DFT results

compound; symmetry; functional; remark; K0 [GPa]
ZrIn2N3; Immm, #71; MACE-MPA-0 (machine-learned potential); -; 139
ordered Sc0.6In0.4N; Immm, #71; PET-MAD-S 1.6 (machine-learned potential); -; 191
HfSn3Se8; P-3m1, #164; PBE+D3(BJ); -; 34
LaSi2NbO8; I-4m2, #119; r2SCAN; -; 188
WSn3S8; R-3m, #166; MACE-MPA-0 (machine-learned potential); -; 36
Tl4InNbS6; Cm; LDA; -; 38
ordered AlSb0.25As0.75; P-43m, #215; PET-OMat-S (machine-learned potential); -; 62
GaAlSe3; Cc, #9; PET-OMat-S (machine-learned potential); -; 22
Ta3VO8; C222, #21; SevenNet-0 (machine-learned potential); doubtful: it relaxed to a cell whose proportions differ from the given one's by over 8%; 133
Ta3VNb2N6; P31m; PET-OMat-S (machine-learned potential); -; 297
Na4GeO3; Cc, #9; SevenNet-0 (machine-learned potential); -; 33
Rb3AgCr2O8; P-3m1; MACE-MPA-0 (machine-learned potential); -; 26
MnFeNi; P3m1; MACE-MPA-0 (machine-learned potential); -; 129
Ba2Sr4PbSnO2; P-4m2, #115; SevenNet-0+D3(BJ) (machine-learned potential); -; 44
TaNb5W6; Cm, #8; PET-OMat-S (machine-learned potential); -; 228
ordered In0.5Al0.25Ga0.25Se0.5Te0.5; Pm, #6; PET-OMat-S+D3(BJ) (machine-learned potential); -; 28